[HSE06] rock-salt CdSe, Sb-for-Cd substitution (Sb_Cd), 1 in 16 (remark: doubtful: it includes the strain energy of another functional's geometry): substitutional energy = 0.79 eV
[optB88-vdW] β1-Cu3Al, Pd-for-Al substitution (Pd_Al), 12.5% Pd: N(E) within ~0.4 eV of EF = 0.272 states/eV per atom
[HSE06] SrZnAsF, (100) thin film, about 8 Å thick, with Sb for the outermost As: calculated minimum direct energy gap = 1.278 eV
[HSE06] Mg5Ag6Al in C2/m, No. 12, Mn-for-Mg substitution (Mn_Mg) (site 3 of 3), 1 in 10 (remark: doubtful: it includes the strain energy of another functional's geometry): substitutional energy = 0.46 eV
[PBEsol] Sc2HfGa in P4/mmm, No. 123, (110) surface, 9.0 Å film: N(E) within ~0.2 eV of EF = 1.252 states/eV per atom
[r2SCAN] Hf2ZrTi5N8 in R3m, C substituting for N (site 2 of 8), 12.5% C: unit cell dimension a = 3.091 Å, cell length c = 60.56 Å, ⟨dNN⟩ (dopant site, 6-fold coordination) = 2.153 Å, ΔV/V (per-atom volumes) = 0.792 %
[HSE06] Co2Hf3Ge4 in C2/m, No. 12, (010) surface, 6.0 Å film: magnetization M = 0.33 Bohr magnetons per atom
[optB88-vdW] PtCu6 in R-3m, No. 166: N(E) within ~0.2 eV of EF = 0.300 states/eV per atom
[r2SCAN+D3(BJ)] B20 RuGe, Si-for-Ru substitution (Si_Ru), 1 in 16: substitutional energy = 1.94 eV
[N12] YAgS2 in P2/m, No. 10, (100) surface, 19.4 Å film (remark: doubtful: it includes the strain energy of another functional's geometry): surface formation energy = 0.26 J m⁻²
[r2SCAN] La3Au8In3 in P-1, No. 2: N(E) within ~0.4 eV of EF = 0.485 states/eV per atom
[r2SCAN] TaRh3 in P6_3/mmc, No. 194, (0001) surface, 19.9 Å film: calculated band gap = 0.00 eV
[PBEsol] orthorhombic FeB4, (001) surface, 7.5 Å film: magnetization M = 0.08 Bohr magnetons per atom
[LDA] MgRhIn2 in Cmcm, (001) surface, 8.4 Å film: calculated band gap = 0.00 eV
[r2SCAN] InGaTe3 in P2_1/c, No. 14, (001) surface, 5.5 Å film: CBM depth below vacuum = 3.94 eV
[SCAN+rVV10] HfTiCr4 in F-43m, No. 216, neutral Cr-on-Hf antisite defect (Cr_Hf), 24-atom cell: N(E) within ~0.4 eV of EF = 0.718 states/eV per atom
[r2SCAN] Cs2LuAgF6 in Fm-3m, (110) surface, 6.4 Å film: mean distance to the closest neighbouring atom = 2.315 Å, distance between the top and bottom atomic planes of the slab = 5.673 Å, minimum nearest-neighbour distance = 2.070 Å
[r2SCAN] NbPt2Pd6 in C2/m, No. 12: enthalpy of formation = -0.34 eV per atom
[r2SCAN+SOC] Ti3Pt2PdZn2Al in Amm2, No. 38, (010) surface, 19.3 Å film: calculated band gap = 0.00 eV
[r2SCAN] Ca3Co4Ga2 in C2/m, No. 12, (010) surface, 4.1 Å film (remark: doubtful: it includes the strain energy of another functional's geometry): surface formation energy = 1.07 J m⁻²
[rMS-RPBEl] Nb2W3Mo6 in C2/m, No. 12, (100) surface, 14.2 Å film (remark: doubtful: it includes the strain energy of another functional's geometry): surface formation energy = 3.20 J m⁻²
[PET-OMat-S (machine-learned potential)] La4Cu8As5P in C2: S-wave velocity of the polycrystalline material = 2.027 km/s, Debye temperature (elastic) = 252.4 K
[PBEsol+DMFT] LaCo2SiP in I4mm, No. 107, Se-for-P substitution (Se_P), 1 in 5: largest long-lived d-shell local moment in the paramagnetic state = 0.401 μ_B, largest instantaneous d-electron local moment = 1.407 μ_B
[LDA] CdZnS2 in Pmm2, No. 25, neutral Cd vacancy (V_Cd) (site 2 of 2), 24-atom cell (remark: doubtful: the moment doesn't fit the electron count, so bands are partly filled on this k-mesh): net magnetic moment of the simulation cell (spin only) = 1.1 μ_B, highest spin magnetic moment among all atomic sites = 0.350 μ_B